Computed values

When V_O near the a-ZrO2/a-Al2O3 interface (a-Al2O3 side of interface 1, d = 0.9 Å) is calculated with r2SCAN (remark: one site in one model; a metastable level in HSE06; includes a wider rearrangement of the stack; the same calculation in HSE06 missed its lab check), the (+1/0) charge transition level above the VBM of amorphous ZrO2 is 3.02 eV.